Computed values

Compound & Space group & System & Theory & Remark & Result \\
\hline
anatase titanium(IV) oxide & I4$_1$/amd & $\mathrm{Fe_{Ti}}$ defect, total spin moment of 4 μB in the +2 charge state and 3 μB in the +1 charge state & HSE06 + one-dimensional multiphonon theory & the same atoms are lower as another defect; the spin is unsure; the carrier changes its orbital on the way; the host also self-traps holes; from an extrapolated curve; such values missed their lab check badly, and real capture can be far faster & direct multiphonon capture cross-section at 300 K (hole capture at charge +1) 1.8e-15 cm²; direct multiphonon capture cross-section at 150 K (hole capture at charge +1) 1.2e-15 cm²; direct multiphonon capture cross-section at 450 K (hole capture at charge +1) 2e-15 cm²; direct multiphonon capture coefficient at 300 K (hole capture at charge +1) 1.7e-08 cm³/s; activation energy of the capture cross-section near 300 K (hole capture at charge +1) 0.01 eV \\
4H-carborundum & - & $\mathrm{Sc_{Si}}$–$\mathrm{C_{i}}$ complex, Si(k) site, total magnetization 0 μ_B (q = -1) and 1 μ_B (q = -2) & DD-r²SCAN + one-dimensional multiphonon theory with HSE06 coupling & such values missed their lab check badly, and real capture can be far faster & direct multiphonon capture cross-section at 300 K (electron capture at charge -1) 2.1e-16 cm² \\
rutile SnO2 & P42/mnm & Cr on Sn's site, net spin 1 μB at charge +1 and 2 μB at charge 0 & DD-r²SCAN + one-dimensional multiphonon theory with HSE06 coupling & the spin is unsure; other routes probably dominate; such values missed their lab check badly, and real capture can be far faster & direct multiphonon capture cross-section at 300 K (hole capture at charge 0) 4.7e-18 cm² \\
β-Ga2O3 & C2/m & Li on Ga's site next to a vacancy of O, on the Ga site with 4 O neighbours at a mean 1.84 Å and the O site with 3 Ga neighbours at a mean 1.91 Å, net spin 2 μB at charge +2 and 1 μB at charge +1 & DD-r²SCAN + one-dimensional multiphonon theory with HSE06 coupling & the host also self-traps holes; from an extrapolated curve; the repulsion is overstated; such values missed their lab check badly, and real capture can be far faster & direct multiphonon capture cross-section at 300 K (hole capture at charge +1) 7.8e-20 cm² \\